First-principles data

Within r2SCAN meta-GGA, an NbOI2-type monolayer of NbOClBr (Cl and Br on alternate bridges, with the metals paired across Cl) (in a form with the metals paired across the other halogen, from a polar start, on its own relaxed lattice) (remark: not checked against measurements) is found to have an energy relative to the polar form of 15.62 meV per 8-atom cell.
Within DFT (PBEsol), ML NbOBr2 (structure type: NbOI2) (-1% biaxial strain, the two metals of the cell moved opposite ways, lattice of the polar form) (remark: not checked against measurements) is found to have an energy relative to the polar form of 1.27 meV per 8-atom cell.
Within DFT-LDA, monolayer TaOBrI of NbOI2 type, Br-top and I-bottom (nonpolar reference, fully relaxed) (remark: not checked against measurements; it has no polar well) is found to have an energy relative to the polar form of 0.0 meV per 8-atom cell.